Simulation summary

## NbMoAl6 (space group P4/mmm, #123)
r2SCAN results
D(E) averaged from about 0.2 eV below to about 0.2 eV above EF: 0.417 states/eV per atom

## SiSn (space group P3m1)
GFN1-xTB (tight binding) results
G_VRH: 23.83 GPa
Young's modulus E in the Hill approximation: 63.03 GPa
C11: 96.57 GPa
C12: 49.11 GPa
C13: 36.79 GPa
C33: 94.96 GPa

## ScAuGa (space group P-6m2, #187)
PBEsol results
volume per atom: 17.9 Å³ per atom

## NbMoSn2S8 (space group C2/m, #12)
BEEF-vdW results
remark: doubtful: it includes the strain energy of another functional's geometry
formation energy from the elements: -0.57 eV atom⁻¹

## CS2 (space group Pnma, #62)
r2SCAN+rVV10 results
volume per atom: 25.5 Å³ per atom

## Zr2FeAl3 (space group R-3m, #166), two-up, two-down spin sequence
LDA results
total magnetic moment per atom: 0.00 μ_B/atom

## Mo2AlN (space group P63/mmc), +2% biaxial strain in the (11-20) plane, other dimensions held
r2SCAN+rVV10 results
D(E) averaged from about 0.2 eV below to about 0.2 eV above EF: 0.626 states/eV per atom

## C2H5N7O4 (space group P21/c), at 0.5 GPa
HSE06+D3(BJ) results
theoretical minimum vertical band gap: 3.418 eV

## rocksalt HgSe (space group Fm-3m, #225)
PBEsol results
D(E) averaged from about 0.2 eV below to about 0.2 eV above EF: 0.502 states/eV per atom
mean Fermi velocity ⟨vF⟩: 6.809 10⁵ m/s

## Ni2InBi3 (space group Amm2, #38), same cell size and shape as Ag2InBi3
r2SCAN results
theoretical band gap Eg: 0.00 eV

## Hf2ZrO (space group Cc, #9), (001) in-plane biaxial strain of +0.5%
r2SCAN results
length of lattice vector a: 9.733 angstrom
length of lattice vector b: 5.639 angstrom
unit-cell parameter c: 6.061 angstrom
crystal density: 10.99 g cm⁻³
mean nearest-neighbour distance: 2.251 angstrom
minimum distance from O to its nearest neighbors: 2.239 angstrom

## ordered TiSi0.75Ge0.25 (space group P2/m, #10), +3% uniaxial deformation along [100]
r2SCAN results
volume per atom: 15.1 Å³ per atom

## Mn2Co3Al (space group Cmmm, #65), +1% uniaxial deformation along [001]
PBEsol results
D(E) averaged from about 0.2 eV below to about 0.2 eV above EF: 0.433 states/eV per atom
spin polarization near EF: 88.75 %
max. atomic spin moment ms: 2.648 Bohr magnetons
energy relative to the unstrained structure: 0.593 meV/atom
σ_uniaxial (tensile > 0): 1.824 GPa

## Mg2InSbO6 (space group R3, #146), -2% uniaxial deformation along [0001]
r2SCAN results
median optical excitation energy: 9.912 eV
energy relative to the unstrained structure: 3.359 meV/atom
σ_uniaxial (tensile > 0): -4.491 GPa

## BaNbS3 (space group Pm-3m, #221)
PBEsol+DMFT results
max. long-lived d moment (PM state): 0.189 Bohr magnetons
max. instantaneous d moment: 1.694 Bohr magnetons
quasi-particle mass in units of the bare band mass: 1.144

## SrMoFeP2 (space group I-4m2), spins up-up-down
LDA results
total magnetic moment per atom: 0.12 μ_B/atom